Formula & Symmetry & Case & Theory & D(E) averaged from about 0.2 eV below to about 0.2 eV above EF [states/eV per atom] \\
\hline
tantalum heminitride (11-20) & P-31m, #162 & 7.9 Å slab & DFT-PBEsol & 0.555 \\